Calculated properties

According to r²SCAN+rVV10, La8SbP3Te4 [R-3m] has an ε″ (interband, 3 eV) of 6.8 and an ε″ (interband, 5 eV) of 8.4.